Calculations on (100) cleavage with Ta replacing Cu atoms at the fracture plane in cubic Cu (Fm-3m) (Ta coverage 3.92 atoms nm⁻² or 1 per 4 primitive 1×1 cells, no net cell charge, cleavage through a 1.79 Å interlayer gap) with DFT-r2SCAN yield a traction at a rigid opening displacement of 0.25 Å of 18.8 GPa, a traction at a rigid opening displacement of 0.45 Å of 24.5 GPa, a traction at a rigid opening displacement of 0.61 Å of 25.6 GPa, a traction at a rigid opening displacement of 0.65 Å of 25.5 GPa, a traction at a rigid opening displacement of 0.9 Å of 23.1 GPa and a traction at a rigid opening displacement of 1.4 Å of 14.9 GPa. Calculations on (001) cleavage with Ge replacing Si atoms at the fracture plane in tetragonal MoSi2 (I4/mmm) (C11b, Ge areal density 2.44 atoms/nm², i.e. 1 per 4 primitive cells of the cleavage plane, no net charge, cleavage between layers separated by 1.33 Å, symmetric Si termination) with DFT-r2SCAN yield a traction at a rigid opening displacement of 2.2 Å of 4.73 GPa. Calculations on (0001) cleavage through a layer of interstitial H in hexagonal Ru (P6_3/mmc) (H coverage 7.9 atoms nm⁻² or 1 per 2 primitive 1×1 cells, no net cell charge, cleavage through a 2.13 Å interlayer gap) with DFT-r2SCAN yield a traction at a rigid opening displacement of 0.25 Å of 28.0 GPa, a traction at a rigid opening displacement of 0.45 Å of 33.6 GPa, a traction at a rigid opening displacement of 0.52 Å of 33.8 GPa, a traction at a rigid opening displacement of 0.65 Å of 33.0 GPa, a traction at a rigid opening displacement of 0.9 Å of 28.3 GPa and a traction at a rigid opening displacement of 1.4 Å of 16.1 GPa. With DFT-r2SCAN, we obtain for (100) cleavage with Y replacing Mo atoms at the fracture plane in cubic Mo (Im-3m) (Y coverage 2.52 atoms nm⁻² or 1 per 4 primitive 1×1 cells, no net cell charge, cleavage through a 1.58 Å interlayer gap) (remark: r2SCAN probably overstates the clean faces' magnetism) a traction at a rigid opening displacement of 0.25 Å of 26.1 GPa, a traction at a rigid opening displacement of 0.45 Å of 34.1 GPa, a traction at a rigid opening displacement of 0.65 Å of 35.8 GPa, a traction at a rigid opening displacement of 0.9 Å of 33.2 GPa, a traction at a rigid opening displacement of 1.4 Å of 23.3 GPa and a traction at a rigid opening displacement of 2.2 Å of 11.4 GPa.